Calculated properties

Ca2Ni2Cu (Immm) | r2SCAN | first-neighbor distance r(Ni–Cu): 2.44 angstrom | first-neighbor distance r(Ca–Ni): 2.93 angstrom
Sr2PtBr (#11) | r2SCAN+rVV10 | unscreened Drude plasma energy: 2.41 eV | smallest eigenvalue of the unscreened plasma frequency tensor: 1.23 eV | lowest plasmon frequency: 1.30 eV | energy width of the transparent range above the plasmon: 0.00 eV | solar-weighted absorptance of an optically thick sample: 64 % | luminous transmittance T_lum for a 10 nm thin film: 54 %